Computed values

non-crystalline In-Zn oxide of metal composition In:Zn = 2:1, In atom (bonded to 5 O; to 4 O without the defect; 3.36 Å from the defect) at an O vacancy with one H 4.4 Å away (charge -1; as H on metal; the missing O was bonded to 2 In and 2 Zn; the metals nearest to the vacant site are In at 1.8 Å, In at 2.0 Å, Zn at 2.2 Å, Zn at 3.2 Å and In at 3.5 Å)
functional: LAK on r²SCAN geometries
remark: such values missed their lab check, which had only other elements; a learned potential made the glass; the structure isn't a minimum in HSE06; it may ionize in a larger cell; metals trap two of the electrons, and in HSE06 such forms are almost never as stable as charge +1
quadrupole coupling C_Q of ¹¹⁵In: -243 MHz

non-crystalline In-Ga oxide of metal composition In:Ga = 3:1, In atom (bonded to 5 O; to 6 O without the defect; 2.61 Å from the defect) at an O vacancy (charge +2; the missing O was bonded to 4 In; nearest metals In at 2.1 Å, In at 2.2 Å, In at 2.4 Å, In at 2.6 Å and In at 3.5 Å)
functional: LAK on r²SCAN geometries
remark: such values missed their lab check, which had only other elements; a learned potential made the glass; the structure isn't a minimum in HSE06
quadrupole coupling C_Q of ¹¹⁵In: 353 MHz